DFT results

Compound, Space group, Method, Remark, Energy of mixing from Hg2SSe and Zn2SSe in the I-42d structure [meV/atom]
ZnHgSSe, Cc, LDA+U, doubtful: it includes the strain energy of another functional's geometry, 6.436